Simulation summary

r2SCAN on HSE06 geometries predicts that a Cr$_{\mathrm{Ga}}$ center in InGaZnO$_{4}$ [P2/m] (Ga and Zn ordered in rows, charge +2, spin 1/2, about Cs symmetry, nucleus: In with 6 O at 2.13 to 2.27 Å, 3.61 Å from the atom with the most spin, mean of 2 alike) (remark: the sign means little, as η is near 1) has a ¹¹⁵In nuclear quadrupole coupling constant of 150 MHz.

DD-PBE0 on HSE06 geometries predicts that the (F$_{\mathrm{O}}$–F$_{\mathrm{i}}$) defect complex in c-In$_{2}$O$_{3}$ (charge +1, spin 1/2, about C1 symmetry, nucleus: In with 6 O at 2.09 to 2.22 Å, 2.09 Å from the atom with the most spin) has a ¹¹⁵In nuclear quadrupole coupling constant of 197 MHz and a spin-up minus spin-down electron count in the atom's Voronoi cell of -0.008 electrons.